Simulation summary

Formula  Symmetry  System  Functional  Remark  Result
amorphous In-Zn oxide (In:Zn = 1:5)  -  O atom (bonded to 4 Zn at 1.92 to 2.12 Å) (the higher in coupling of 2 such), defect-free, quenched sample 1  r²SCAN with semicore states  such values missed their lab check; a learned potential made the glass  ¹⁷O NMR quadrupolar coupling parameter C_Q 3.03 MHz
bond scission of adsorbed CF3C(O)CHC(CF)O that gives CC(O)CHC(CF3)O* and F* on ruthenium (0001)  -  -  optB88-vdW//rev-vdW-DF2  the same calculation in rev-vdW-DF2 missed its lab check  activation energy from the adsorbed reactant 0.46 eV
IrH(CO)3 adsorbed on Ir(111)  -  -  rev-vdW-DF2  this method missed its lab check  formation energy relative to Ir(s), CH4(g), H2O(g) and H2(g) 3.41 eV
(101) face of α-cristobalite (SiO2) bearing 4.9 single silanols (≡Si–OH) per square nanometre  -  reaction O-SiH(NMe2)2* + NH2 → O-Si(NMe2)2* + NH3 (hydrogen abstraction by a radical; following O-H* + SiH(NMe2)3 → O-SiH(NMe2)2* + HNMe2; the grafted Si is bonded to one O of the surface), cell area 1.63 nm²  RPBE//r²SCAN+rVV10  not checked against measurements; no other adsorption site was searched  adsorption energy E_ads of the reactant (negative = exothermic) -0.21 eV
Si(111), with one H on each top Si atom  -  reaction Si-H* + ZrCl4 → Si-ZrCl3* + HCl (ligand exchange on a hydrogen-ended surface), 1.15 nm² cell  transition-state theory on HSE06-D3(BJ)//r²SCAN+rVV10 with a CCSD(T) cluster correction  not checked against measurements  log10 of the reaction rate per free site (s⁻¹) from the gas phase at 1 Torr and 100 °C -20.1; log10 of the reaction rate per free site (s⁻¹) from the gas phase at 1 Torr and 200 °C -15.6; log10 of the reaction rate per free site (s⁻¹) from the gas phase at 1 Torr and 300 °C -12.5; log10 of the reaction rate per free site (s⁻¹) from the gas phase at 1 Torr and 400 °C -10.4; log10 surface reaction rate constant (s⁻¹, from the adsorbed state, 100 °C) -15.1; log10 surface reaction rate constant (s⁻¹, from the adsorbed state, 200 °C) -9.3
CH3CH(CH)NC(CH3)N on the (0001) surface of cobalt  -  -  rev-vdW-DF2  -  net QTAIM charge on the adsorbate -1.34 e; Δφ on adsorption at 0.85 nm² per adsorbate -1.19 eV; highest adsorbate normal-mode frequency (harmonic approximation) 3046 1/cm
amorphous Si3N4, surface groups: 4.3 NH2/nm² + 4.3 NH/nm²  -  reaction Ru(C6H6)(chd) → Ru(C6H6)* + chd (Ru(C6H6)(chd) = (benzene)(1,3-cyclohexadiene)ruthenium) at a full inhibitor layer of acetic acid (bound by AcOH + NH2* → C2H3O2* + NH3; 4.3 per nm²), 1.16 nm² periodic slab, gas held at 10 Pa  transition-state theory on optB88-vdW//r²SCAN+rVV10  not checked against measurements; from a constrained structure, not a true saddle; its edge-sharing tetrahedra may be unusually reactive; one patch of a glass that a learned potential made; the constraint may raise the top; the slab has a lower form; the true top may be higher; with estimated vibrations  log10 of the first-order rate constant for reaction of the adsorbed species, in s⁻¹, at 250 °C -22.5
the product complex of the gas-phase reaction Si(CH3)3(OCH3) + HOSiH2OSiH2OH → Si(CH3)3(OSiH2OSiH2OH) + CH3OH  -  singlet; path: proton relay through the neighboring OH; second reactant: a molecular model of a pair of neighbouring silanols; surface modeled: silica  ωB97M-V//ωB97X-D3(BJ)  not checked against measurements  enthalpy relative to the separated reactants at 298 K -64.7 kJ/mol
wurtzite AlN  P63mc  Cl on N's site, charge -1, spin 1/2, about Cs symmetry, nucleus: Al with 4 N at 1.87 to 1.90 Å, 5.22 Å from the atom with the most spin, mean of 2 alike  HSE06  the isotropic part lacks core polarization  isotropic component of the aluminum-27 hyperfine interaction 11.1 MHz; axial hyperfine coupling constant b of ²⁷Al with A∥ = a + 2b 0.48 MHz
Y5Ge4  Cmce  r2SCAN-optimized geometry with lattice parameters b < c < a  PBEsol + Boltzmann transport with a constant mean free path  not checked against measurements  transverse ordinary magnetoresistance Δρ/ρ0 (three-axis mean, B × mean free path = 100 T·nm) 2.6 %; transverse ordinary magnetoresistance Δρ/ρ0 (three-axis mean, B × mean free path = 1000 T·nm) 63 %; orbital Δρ/ρ (B ∥ I, three-axis average, Bℓ = 100 T nm) 0.86 %; orbital Δρ/ρ (B ∥ I, three-axis average, Bℓ = 1000 T nm) 15 %
wurtzite zinc oxide  P6_3mc  diffusion of Zn-site Cu via Zn vacancies, path: the lowest for long-range travel within one plane, charge -2  HSE06  not checked against measurements  Em 1.23 eV
CH2 adsorbed on N/Ti-terminated TiN(100)  -  -  r²SCAN+rVV10//rev-vdW-DF2  the same calculation in rev-vdW-DF2 missed its lab check  formation energy referenced to gas-phase CH4 and H2 1.99 eV
substitutional nitrogen impurity (N_O) in amorphous In-Ga-Zn-O of composition In:Ga:Zn = 1:1:2  -  relative to half a molecule each of N2 and O2, electron chemical potential at the CBM, O site with original nearest neighbours Zn at 1.92, 1.95 Å and In at 2.11 Å  HISS  a learned potential made the glass; not checked against measurements, and a related check on crystals missed; one site in one model; includes a lasting rearrangement of the glass  defect formation energy, q = +1 5.37 eV
In2O3 in the amorphous state  -  O atom (bonded to 4 In at 2.05 to 2.35 Å), undefected host, quenched structure no. 2  HSE06 on r²SCAN geometries  such values missed their lab check; a learned potential made the glass  ¹⁷O NMR quadrupolar coupling parameter C_Q -2.56 MHz
cobalt monosilicide  P2_13  unsupported 0.66-nm-thick nanosheet with (100) faces, made, 12 atomic planes, top and bottom Co/Si-terminated and truncated 0.87 Å above the next Co/Si plane, ordered H adatoms on the top face at a coverage of 5.2 nm⁻², 300 K, in-plane transport along the better-conducting <100> axis, site-projected within atomic spheres  r²SCAN  magnetic here, unlike the bulk, perhaps spuriously  fraction of the ballistic conductance carried by the adsorbed H atoms 0.4 %; G_layer/G_total (ballistic, layer 1 from the top, Co) 8.6 %; G_layer/G_total (ballistic, layer 2 from the top, Si) 1.4 %; G_layer/G_total (ballistic, layer 3 from the top, Si) 1.8 %; G_layer/G_total (ballistic, layer 4 from the top, Co) 15.8 %; G_layer/G_total (ballistic, layer 5 from the top, Co) 11.5 %
gas-phase dissociative ionization e⁻ + Ru(chd)(CO)2 → Ru(chd)(CO) + CO⁺ + 2 e⁻  -  chd: 1,3-cyclohexadiene  PBE0-D3(BJ)//ωB97X-D3(BJ)  not checked against measurements  thermodynamic energy threshold E_thr at 0 K 15.97 eV